Simulation summary

crystal & space group & method & result \\
\hline
monoclinic Mg₅Ga₄ & C2/m, #12 & r2SCAN & elastic constant C11 86.2 GPa; elastic constant C12 34.1 GPa; elastic constant C13 42.8 GPa; elastic constant C22 91.3 GPa; elastic constant C23 35.4 GPa; elastic constant C33 73.9 GPa \\
trigonal Ti₂Ru₃Ga & P-3m1, #164 & r2SCAN & elastic constant C11 363 GPa; elastic constant C12 167 GPa; elastic constant C13 163 GPa; elastic constant C33 364 GPa; elastic constant C44 108 GPa; elastic constant C14 -5.2 GPa \\
BaRh2AsP & Cmcm & r2SCAN & elastic constant C11 185 GPa; elastic constant C12 55.4 GPa; elastic constant C13 37.4 GPa; elastic constant C22 110 GPa; elastic constant C23 58.2 GPa; elastic constant C33 198 GPa \\
BaTaO2N & P4mm & r2SCAN & elastic constant C11 345 GPa; elastic constant C12 115 GPa; elastic constant C13 92.0 GPa; elastic constant C33 104 GPa; elastic constant C44 103 GPa; elastic constant C66 119 GPa \\
monoclinic Rb₃GaO₃ & C2/m, #12 & r2SCAN & elastic constant C44 15.4 GPa; elastic constant C55 25.9 GPa; elastic constant C66 11.2 GPa; elastic constant C15 -3.0 GPa; elastic constant C25 0.1 GPa; elastic constant C35 4.1 GPa \\
cubic Ca₆ZrO₈ & Fm-3m, #225 & r2SCAN & elastic constant C11 204 GPa; elastic constant C12 60.5 GPa; elastic constant C44 74.6 GPa \\
monoclinic C₆H₃FeN₂O₅ & C2/c, #15 & r²SCAN+rVV10 & elastic constant C44 19.1 GPa; elastic constant C55 30.4 GPa; elastic constant C66 25.9 GPa; elastic constant C15 22.1 GPa; elastic constant C25 -1.8 GPa; elastic constant C35 29.1 GPa \\
Sr4Cr3O10 & I4/mmm & r²SCAN+U & elastic constant C11 211 GPa; elastic constant C12 155 GPa; elastic constant C13 103 GPa; elastic constant C33 281 GPa; elastic constant C44 88.0 GPa; elastic constant C66 112 GPa \\
rhombohedral ScNi₄Ga₂Al & R-3m, #166 & r2SCAN & elastic constant C11 266 GPa; elastic constant C12 113 GPa; elastic constant C13 105 GPa; elastic constant C33 200 GPa; elastic constant C44 49.5 GPa; elastic constant C14 -30.9 GPa \\
monoclinic NaGa(NH₂)₄ & P2₁/c, #14 & r²SCAN+rVV10 & elastic constant C11 27.8 GPa; elastic constant C12 4.0 GPa; elastic constant C13 11.3 GPa; elastic constant C22 21.7 GPa; elastic constant C23 4.2 GPa; elastic constant C33 28.3 GPa \\
Cs2NaVO4 & P21/m & r2SCAN & elastic constant C44 16.2 GPa; elastic constant C55 20.7 GPa; elastic constant C66 8.1 GPa; elastic constant C15 1.5 GPa; elastic constant C25 1.2 GPa; elastic constant C35 4.5 GPa \\
monoclinic La₃Mg₃Ru₂ & C2/m, #12 & r2SCAN & elastic constant C11 57.0 GPa; elastic constant C12 35.1 GPa; elastic constant C13 31.7 GPa; elastic constant C22 73.7 GPa; elastic constant C23 21.7 GPa; elastic constant C33 103 GPa \\
Cu2Au & Cmcm & r2SCAN & elastic constant C44 48.7 GPa; elastic constant C55 72.4 GPa; elastic constant C66 58.6 GPa \\
Nb4Ru5Pt & C2/m & r2SCAN & elastic constant C11 386 GPa; elastic constant C12 198 GPa; elastic constant C13 176 GPa; elastic constant C22 360 GPa; elastic constant C23 211 GPa; elastic constant C33 389 GPa \\
CuMgGe2O6 & C2/c & r2SCAN & elastic constant C11 201 GPa; elastic constant C12 71.8 GPa; elastic constant C13 59.5 GPa; elastic constant C22 171 GPa; elastic constant C23 94.1 GPa; elastic constant C33 257 GPa \\
monoclinic C₁₁H₁₈O₄ & P2₁, #4 & r²SCAN+rVV10 & elastic constant C11 11.7 GPa; elastic constant C12 9.0 GPa; elastic constant C13 8.4 GPa; elastic constant C22 24.3 GPa; elastic constant C23 13.2 GPa; elastic constant C33 22.2 GPa \\
orthorhombic PdInGa₂ & Cmcm, #63 & r2SCAN & elastic constant C11 110 GPa; elastic constant C12 78.8 GPa; elastic constant C13 77.6 GPa; elastic constant C22 198 GPa; elastic constant C23 42.2 GPa; elastic constant C33 133 GPa \\
monoclinic Y₄FeZn & C2/c, #15 & r2SCAN & elastic constant C44 14.9 GPa; elastic constant C55 27.4 GPa; elastic constant C66 19.5 GPa; elastic constant C15 4.7 GPa; elastic constant C25 -2.2 GPa; elastic constant C35 -8.2 GPa \\
NaGaSi₂O₆ clinopyroxene & - & r2SCAN & elastic constant C44 82.7 GPa; elastic constant C55 60.3 GPa; elastic constant C66 72.0 GPa; elastic constant C15 23.5 GPa; elastic constant C25 15.3 GPa; elastic constant C35 4.3 GPa \\
triclinic CaFe₄(PO₄)₄ & P1, #1 & r²SCAN+U & elastic constant C45 -6.3 GPa; elastic constant C46 -1.0 GPa; elastic constant C56 -3.2 GPa \\
monoclinic Cu₂PuO₂(PO₄)₂ & C2/m, #12 & r2SCAN & elastic constant C46 -20.0 GPa \\
triclinic Lu₄Zr₃O₁₂ & P-1, #2 & r2SCAN & elastic constant C24 2.9 GPa; elastic constant C25 -9.6 GPa; elastic constant C26 8.6 GPa; elastic constant C34 23.2 GPa; elastic constant C35 -2.5 GPa; elastic constant C36 -12.3 GPa \\
Ta3Nb3Ir2 & Pmm2 & r2SCAN & elastic constant C11 482 GPa; elastic constant C12 127 GPa; elastic constant C13 132 GPa; elastic constant C22 491 GPa; elastic constant C23 122 GPa; elastic constant C33 486 GPa \\
tetragonal MnFeZn₄ & P4/mmm, #123 & r2SCAN & elastic constant C11 161 GPa; elastic constant C12 34.7 GPa; elastic constant C13 93.8 GPa; elastic constant C33 121 GPa; elastic constant C44 71.3 GPa; elastic constant C66 27.2 GPa \\
monoclinic TiCl₄ & P2₁/c, #14 & r²SCAN+rVV10 & elastic constant C44 5.6 GPa; elastic constant C55 5.5 GPa; elastic constant C66 5.6 GPa; elastic constant C15 0.3 GPa; elastic constant C25 -0.6 GPa; elastic constant C35 0.1 GPa \\
monoclinic GdCuS₂ & P2₁/c, #14 & r2SCAN & elastic constant C11 119 GPa; elastic constant C12 57.8 GPa; elastic constant C13 57.7 GPa; elastic constant C22 172 GPa; elastic constant C23 54.6 GPa; elastic constant C33 135 GPa \\
hexagonal K₆HgSe₄ & P6₃mc, #186 & r²SCAN+rVV10 & elastic constant C11 39.2 GPa; elastic constant C12 19.2 GPa; elastic constant C13 15.6 GPa; elastic constant C33 22.4 GPa; elastic constant C44 9.8 GPa \\
C18H18Bi2Br6S4 & P-1 & r²SCAN+rVV10 & elastic constant C11 24.7 GPa; elastic constant C12 7.6 GPa; elastic constant C13 11.2 GPa; elastic constant C22 15.2 GPa; elastic constant C23 9.5 GPa; elastic constant C33 21.7 GPa \\
monoclinic K₂Pt(CN)₄Br₂ & P2₁/c, #14 & r2SCAN & elastic constant C44 7.7 GPa; elastic constant C55 11.2 GPa; elastic constant C66 9.2 GPa; elastic constant C15 -3.5 GPa; elastic constant C25 1.6 GPa; elastic constant C35 4.8 GPa \\
tetragonal SrMgZnSn₂ & P4/nmm, #129 & r2SCAN & elastic constant C11 77.8 GPa; elastic constant C12 38.4 GPa; elastic constant C13 24.9 GPa; elastic constant C33 104 GPa; elastic constant C44 33.7 GPa; elastic constant C66 25.8 GPa \\
orthorhombic Sr₂ZnAsP & Cmc2₁, #36 & r²SCAN+rVV10 & elastic constant C44 25.0 GPa; elastic constant C55 41.6 GPa; elastic constant C66 40.8 GPa \\
trigonal Dy₂O₂S & P-3m1, #164 & r2SCAN & elastic constant C11 224 GPa; elastic constant C12 97.3 GPa; elastic constant C13 82.4 GPa; elastic constant C33 218 GPa; elastic constant C44 85.1 GPa; elastic constant C14 4.6 GPa \\